Computed values

According to MACE-MPA-0 (machine-learned potential), a sheet of Bi2Sb2SeSTe4 has an energy of mixing from BiSbSeTe2 and BiSbSTe2 as such sheets of -3.414 meV/atom.